compound, system, functional, remark, result
amorphous form of InGaZnO4, "Zn atom (bonded to 5 O at 2.01 to 2.23 Å), undefected host, quenched structure no. 5", r2SCAN with semicore states, such values missed their lab check; a learned potential made the glass, ⁶⁷Zn C_Q 18.6 MHz
neutral Hf–O bond hydrolysis in Hf(OH)2F–OHf(OH)3 (HfO2 cluster model) in water, "pure-water hydrolysis, 3 explicit water molecules added", ωB97M-V/SMD//B3LYP-D4, "this method missed its lab check; includes the metal's uptake of water; the metal may hold too few waters; forms with a further bridge, which can be much lower, were left out", "Gibbs free energy of association of the separated reactants into the reactant complex at 25 °C -124.9 kJ mol⁻¹; activation free energy ΔG‡ for breaking the Hf-O bond at 25 °C (referenced to infinitely separated reactants) -65.5 kJ mol⁻¹; product-complex free energy at 25 °C, referenced to the free reactants -79.8 kJ mol⁻¹"
CH3F_ad on N-term. ε-TaN(10-11), -, optB88-vdW//rev-vdW-DF2, the same calculation in rev-vdW-DF2 missed its lab check, "surface binding energy of the adsorbate, Eb (negative if bound) -0.90 eV; reaction energy to form it from the gases CH4, HF and H2 0.17 eV"
amorphous SiO2 with 4.1 OH per nm², "band of the Si-O stretch of OH bonded to Si (mixed with the motion of the slab's own bonds; one mode per cell) at the reacting site after the step O-H* + SiPh(OMe)3 → O-SiPh(OMe)2* + MeOH, 1.5 nm² cell", PBEsol, "one small patch, and a learned potential made the glass; the product may have lower forms", average length of the bonds undergoing the stretching vibration 1.614 Å